Computed values

r2SCAN gives vanadium dioxide fluoride (space group No. 1) a volume per atom of 12.2 Å³ per atom.